With r2SCAN+rVV10, we obtain for a neutral Bi atom on Si's site in H-covered Si(001)-2×1, strained by +3.0% in its plane (2.51 nm² cell) (remark: this method missed its lab check) a segregation energy from the ninth to the top atomic layer, negative if favourable of 0.30 eV, an energy of the atom in the second layer relative to the ninth layer of -0.24 eV, an E_seg, 9th → 3rd layer, between dimer rows (negative if favorable) of -0.27 eV, a ΔE_seg (L9 → L3, sub-dimer-row site), <0 favourable of 0.12 eV, a ΔE_seg (L9 → L4, trough site between dimer rows), <0 favourable of -0.16 eV and a segregation energy from the ninth to the fourth atomic layer (under a dimer row), negative if favourable of 0.20 eV. Calculations on an O atom (bonded to C, and to Hf of the surface; accepting an H bond from O) of intact adsorbed hexafluoroacetylacetone (enol) on aminated monoclinic HfO2(001), with 3.8 bridging NH2 and 3.8 bridging OH per nm² (coverage 0.95 per nm²) with r2SCAN ΔSCF on r2SCAN+rVV10 geometries (remark: not checked against measurements; the surface is metastable, as it has a lower form; at best metastable, as a reacted form is lower; a bond of the surface opens) yield a shift in O 1s binding energy from O bonded to C in gaseous Hhfac of -3.50 eV, an initial-state part of the O 1s shift (relative to O bonded to C in gaseous Hhfac) of -2.35 eV and a screening contribution to the O 1s CLS vs. O bonded to C in gas-phase hfacH of -1.15 eV. With rev-vdW-DF2, we obtain for acac* + O* → CH3C(O)CHC(CH2)O* + OH* on the Rh(100) surface (acac: acetylacetonate) (remark: not checked against measurements) an energy of reaction with all species adsorbed separately of -0.46 eV. Calculations on Sb_2/GaAs(110) (clean surface) (no reaction with the surface) with DFT-PBEsol (remark: the same calculation in r2SCAN+rVV10 missed its lab check) yield a ΔE(upright or heaped − flat-lying) of 1.06 eV.